DFT results

Ti9In2GaN3 (space group P-3m1, no. 164) was studied in SevenNet-0 (machine-learned potential), where its formation enthalpy equals -1.00 eV/atom. Within GGA-PBEsol, a (001)-oriented surface of FeSeS (space group P2_13, no. 198) (11.0 Å thick) is found to have a γ_surf of 1.22 J/m^2.